monoclinic BaCaMg4Bi4 (P2/m)
functional: GGA-PBEsol
average distance from the Bi site to its 4 nearest neighbors: 2.946 Å

monoclinic BiAl3O6 (Cm)
functional: GGA-PBE
average distance from the Bi site to its 4 nearest neighbors: 2.279 Å